r2SCAN+rVV10 predicts that pyrochlore La2Zr2O7(110) on top of rhombohedral PrAlO3(10-14) has an ideal work of separation (W_sep) of 0.87 J/m2, a closest atomic contact across the interface of 2.07 angstrom and an interface dipole of -0.72 eV.
r2SCAN+rVV10 gives half-Heusler NbFeSb(110) on top of tetragonal Dy2O2Te(103) an ideal work of separation (W_sep) of 1.33 J/m2, a closest atomic contact across the interface of 2.08 angstrom and an interface dipole of 0.73 eV.
r2SCAN+rVV10 gives palmierite-type Ba3P2O8(0001) on top of TiO2(101) (P42/mnm) an ideal work of separation (W_sep) of 0.40 J/m2, a closest atomic contact across the interface of 2.98 angstrom and an interface dipole of -0.49 eV.
r2SCAN+rVV10 predicts that orthorhombic LaGaO3(100) on top of cubic La2O3(110) has an ideal work of separation (W_sep) of 1.70 J/m2, a closest atomic contact across the interface of 2.01 angstrom and an interface dipole of 2.05 eV.